{"formula": "Sb2S3 (diantimony trisulfide)", "sg": "C2/m", "case": "substitutional magnesium impurity at the antimony site (3-fold site), 1 in 12", "xc": "MACE-MPA-0+D3(BJ) (machine-learned potential)", "substitution energy [eV]": -1.7}